With r2SCAN meta-GGA, we obtain for an O atom (bonded to 3 Ga and 1 Zn; 2.71 Å from the defect) at an O vacancy (charge +2; the missing O was bonded to 1 In, 1 Ga and 1 Zn; nearest metals Zn at 2.0 Å, In at 2.3 Å, Ga at 2.9 Å, Zn at 3.2 Å and Ga at 3.3 Å) in InGaZnO4 (amorphous, low density, 4.75 g/cm³) (remark: not checked against measurements; a learned potential made the glass; without the cell's charged background, about 0.2 eV higher per unit of positive charge; with the core hole its sign may differ) an initial-state O 1s binding-energy shift (relative to its element's mean in the defect-free film) of 0.73 eV and an initial-state O 1s binding-energy shift (relative to the same atom without the defect) of -0.53 eV.